| formula | space group | system | method | remark | result |
|---|---|---|---|---|---|
| monoclinic ZrO2 | P21/c | N on O's site next to Ti on Zr's site, charge +2, spin 1/2, on the O site with 3 Zr at a mean 2.09 Å, about C1 symmetry, nucleus: Zr with 7 O at 2.02 to 2.29 Å, 3.07 Å from the atom with the most spin | DD-PBE0 on HSE06 geometries | hardly checked against measurements for such a metal; the isotropic part is numerically unsure by about 3 MHz; the isotropic part lacks core polarization | ⁹¹Zr Fermi contact term A_iso -20.9 MHz |
| (2×2)-O_hcp/Ru(0001) at θ_O = 0.25 | - | C atom (bonded to 3 H and N; one of 10 alike) of intact adsorbed Ta(NMe2)5, coverage 0.99 per nm² | r2SCAN ΔSCF on r2SCAN+rVV10 geometries | not checked against measurements; the hole is probably overscreened in this small cell | C 1s binding energy plus the adsorbate-free surface's work function, minus the 1s binding energy of C bonded to 3 H and N in gas-phase Ta(NMe2)5 0.15 eV |
| bare wurtzite ZnO(10-10) | - | surface Zn atom (bonded to 3 O, and to Cl of the adsorbate; level with the adsorbate-free surface's top heavy atom; one of 3 alike) beside the adsorbed product of the step SiCl3* → SiCl2* + Cl* (earlier: Si2Cl6 dissociates at its bond to SiCl3; SiCl3 = trichlorosilyl), coverage 0.75 per nm² | HSE06 ΔSCF on r2SCAN+rVV10 geometries | its lab check passed, but had no case like this; the product may have lower forms | Zn 2p3/2 binding energy shift relative to the substrate peak 0.23 eV |
| amorphous In-Ga oxide (In:Ga = 2:1) | - | In atom (bonded to 6 O; 3.36 Å from the defect) at an O vacancy (charge +2; the missing O was bonded to 2 In and 1 Ga; nearest metals Ga at 2.6 Å, In at 2.6 Å, In at 2.8 Å, In at 3.2 Å and In at 3.4 Å) | LAK on r2SCAN geometries | such values missed their lab check, which had only other elements; a learned potential made the glass; includes a lasting rearrangement of the glass | QCC C_Q for In-115 -253 MHz |